| Compound | Space group | Method | Remark | Result |
|---|---|---|---|---|
| BaFe2O4 | Cmc21, orthorhombic | r²SCAN+U | - | average phonon frequency of the Ba atoms 94 cm-1; average phonon frequency of the Fe atoms 277 cm-1; average phonon frequency of the O atoms 399 cm-1 |
| AgGaAl4S8 | P-42m, tetragonal | r2SCAN | - | average phonon frequency of the Ag atoms 72 cm-1; average phonon frequency of the Ga atoms 183 cm-1; average phonon frequency of the Al atoms 324 cm-1; average phonon frequency of the S atoms 262 cm-1 |
| Y3AgO6 | P-1, triclinic | r2SCAN | - | average phonon frequency of the Ag atoms 204 cm-1; average phonon frequency of the Y atoms 188 cm-1; average phonon frequency of the O atoms 411 cm-1 |
| C36 HfZn2 | P63/mmc, hexagonal | r2SCAN | - | average phonon frequency of the Hf atoms 107 cm-1; average phonon frequency of the Zn atoms 157 cm-1 |
| Sr4TeS3 | R-3m, rhombohedral | r²SCAN+rVV10 | - | average phonon frequency of the Sr atoms 119 cm-1; average phonon frequency of the Te atoms 100 cm-1; average phonon frequency of the S atoms 194 cm-1 |
| MoO2 | R3m, rhombohedral | r²SCAN+U+rVV10 | - | average phonon frequency of the Mo atoms 304 cm-1; average phonon frequency of the O atoms 523 cm-1 |
| BaGa2Te4 | Cccm, orthorhombic | r²SCAN+rVV10 | - | average phonon frequency of the Ba atoms 76 cm-1; average phonon frequency of the Ga atoms 160 cm-1; average phonon frequency of the Te atoms 98 cm-1 |
| BaC2S2O6F6 | C2/c, monoclinic | r²SCAN+rVV10 | - | average phonon frequency of the Ba atoms 93 cm-1; average phonon frequency of the C atoms 965 cm-1; average phonon frequency of the S atoms 672 cm-1; average phonon frequency of the O atoms 499 cm-1; average phonon frequency of the F atoms 375 cm-1 |
| Mn2ZrGe4O12 | P4/nbm | r²SCAN+U | - | average phonon frequency of the Mn atoms 185 cm-1; average phonon frequency of the Zr atoms 226 cm-1; average phonon frequency of the Ge atoms 296 cm-1; average phonon frequency of the O atoms 477 cm-1 |
| γ-Si3N4 | Fd-3m | r2SCAN | - | average phonon frequency of the Si atoms 502 cm-1; average phonon frequency of the N atoms 693 cm-1 |
| MgB4 | Pnma, orthorhombic | r2SCAN | - | average phonon frequency of the Mg atoms 239 cm-1; average phonon frequency of the B atoms 682 cm-1 |
| Y2GeO4(CO3) | P-1, triclinic | r2SCAN | - | average phonon frequency of the Y atoms 182 cm-1; average phonon frequency of the Ge atoms 309 cm-1; average phonon frequency of the C atoms 1006 cm-1; average phonon frequency of the O atoms 485 cm-1 |
| RuAl2 | I4/mmm, tetragonal | r2SCAN | - | average phonon frequency of the Ru atoms 199 cm-1; average phonon frequency of the Al atoms 314 cm-1 |
| orthorhombic GdTiO3 | - | r²SCAN+U | - | average phonon frequency of the Gd atoms 126 cm-1; average phonon frequency of the Ti atoms 304 cm-1; average phonon frequency of the O atoms 399 cm-1 |
| Ba2YSe3 | C2/m, monoclinic | r²SCAN+rVV10 | - | average phonon frequency of the Ba atoms 93 cm-1; average phonon frequency of the Y atoms 120 cm-1; average phonon frequency of the Se atoms 130 cm-1 |
| Dy3CuSiS7 | P63, hexagonal | r2SCAN | - | average phonon frequency of the Dy atoms 100 cm-1; average phonon frequency of the Cu atoms 150 cm-1; average phonon frequency of the Si atoms 399 cm-1; average phonon frequency of the S atoms 258 cm-1 |
| BaCaGa4O8 | P-31m, trigonal | r2SCAN | - | average phonon frequency of the Ba atoms 85 cm-1; average phonon frequency of the Ca atoms 226 cm-1; average phonon frequency of the Ga atoms 256 cm-1; average phonon frequency of the O atoms 435 cm-1 |
| InSnTe | R-3m, rhombohedral | r²SCAN+rVV10 | Its ground state's k-mesh showed a far wider gap than its calculated bands have, so these runs had an insulator's smearing and k-points, and their numbers may be far off | first moment of the normalized phonon density of states 111 cm-1; Debye temperature from the mean lattice vibrational frequency 212 K; widest phononic band gap 17 cm-1; zero-point energy correction 20.6 meV atom⁻¹; heat capacity per unit mass at constant volume and 298 K 0.201 kJ/(kg K) |
| Re3As7 | Im-3m | r2SCAN | - | average phonon frequency of the Re atoms 142 cm-1; average phonon frequency of the As atoms 194 cm-1 |
| monoclinic Na3YCl6 | P21/c | r²SCAN+rVV10 | - | average phonon frequency of the Na atoms 139 cm-1; average phonon frequency of the Y atoms 156 cm-1; average phonon frequency of the Cl atoms 149 cm-1 |
| RhBO3 | R-3c, rhombohedral | r2SCAN | - | average phonon frequency of the Rh atoms 262 cm-1; average phonon frequency of the B atoms 893 cm-1; average phonon frequency of the O atoms 574 cm-1 |
| Rb2PdF4 | P4/mmm, tetragonal | r2SCAN | - | average phonon frequency of the Rb atoms 82 cm-1; average phonon frequency of the Pd atoms 182 cm-1; average phonon frequency of the F atoms 270 cm-1 |
| SiAsSe3 | R-3, rhombohedral | r²SCAN+rVV10 | - | average phonon frequency of the Si atoms 364 cm-1; average phonon frequency of the As atoms 149 cm-1; average phonon frequency of the Se atoms 133 cm-1 |
| YSc2N3 | Immm, orthorhombic | r2SCAN | - | average phonon frequency of the Y atoms 209 cm-1; average phonon frequency of the Sc atoms 257 cm-1; average phonon frequency of the N atoms 441 cm-1 |
| BaGa2H2 | P-3m1, trigonal | r2SCAN | - | average phonon frequency of the Ba atoms 87 cm-1; average phonon frequency of the Ga atoms 147 cm-1; average phonon frequency of the H atoms 1000 cm-1 |
| V4Al23 | P63/mmc | r2SCAN | - | average phonon frequency of the V atoms 262 cm-1; average phonon frequency of the Al atoms 249 cm-1 |
| Fe5Co3 | Im-3m | r2SCAN | - | average phonon frequency of the Fe atoms 239 cm-1; average phonon frequency of the Co atoms 232 cm-1 |
| AgAlCl5 | C2/c, monoclinic | r²SCAN+rVV10 | - | average phonon frequency of the Ag atoms 107 cm-1; average phonon frequency of the Al atoms 355 cm-1; average phonon frequency of the Cl atoms 169 cm-1 |
| NaNd2OsO6 | P21/c, monoclinic | r2SCAN | - | average phonon frequency of the Na atoms 262 cm-1; average phonon frequency of the Nd atoms 131 cm-1; average phonon frequency of the Os atoms 192 cm-1; average phonon frequency of the O atoms 417 cm-1 |
| Rb2CuAuBr6 | I4/mmm, tetragonal | r²SCAN+rVV10 | - | average phonon frequency of the Rb atoms 48 cm-1; average phonon frequency of the Cu atoms 122 cm-1; average phonon frequency of the Au atoms 107 cm-1; average phonon frequency of the Br atoms 94 cm-1 |
| Sr3CrN3 | P63/m, hexagonal | r2SCAN | - | average phonon frequency of the Sr atoms 124 cm-1; average phonon frequency of the Cr atoms 348 cm-1; average phonon frequency of the N atoms 432 cm-1 |
| TbNi4Si | Cmmm | r2SCAN | - | average phonon frequency of the Tb atoms 105 cm-1; average phonon frequency of the Ni atoms 195 cm-1; average phonon frequency of the Si atoms 304 cm-1 |